Calculated properties

Compound; Space group; System; Theory; Remark; Result
CuNi2In; I-4m2, tetragonal; constrained to the PtNi2In lattice; AM05; -; "DOS within ~0.2 eV of E_F 0.681 states/eV per atom; average Fermi velocity 4.303 10⁵ m/s; largest local magnetic moment (spin contribution) 0.000 μB"
Hf3VCo4; P4/mmm, tetragonal; -1% (001) biaxial strain; HSE06; -; "DOS within ~0.2 eV of E_F 0.294 states/eV per atom; spin polarization P close to the Fermi level 47.73 %; largest local magnetic moment (spin contribution) 1.680 μB"
Pt7Al; Fm-3m; at 4 GPa; WC; doubtful; DOS within ~0.2 eV of E_F 1.065 states/eV per atom
CoPdSi2; Pmc21, orthorhombic; -; LAK; -; DOS within ~0.2 eV of E_F 0.286 states/eV per atom
silver antimony ditelluride; Amm2, orthorhombic; -; LDA; -; "DOS within ~0.2 eV of E_F 0.429 states/eV per atom; average Fermi velocity 6.623 10⁵ m/s"
SnGe7C2; I-4m2, tetragonal; -; LDA; -; DOS within ~0.2 eV of E_F 0.188 states/eV per atom
VCd3; Pm-3m; on the lattice of NbCd3; r2SCAN+SOC; -; "DOS within ~0.2 eV of E_F 0.671 states/eV per atom; largest local magnetic moment (spin contribution) 2.694 μB; magnitude of the largest atomic orbital magnetic moment 0.073 μB"
Ag2CuAl; P4/mmm, tetragonal; -; HISS; doubtful: it relaxed to a cell whose proportions differ from the given one's by over 8%; "DOS within ~0.2 eV of E_F 0.217 states/eV per atom; average Fermi velocity 13.90 10⁵ m/s; elastic constant C11 149.0 GPa; elastic constant C12 63.39 GPa; elastic constant C13 112.8 GPa; elastic constant C33 99.17 GPa"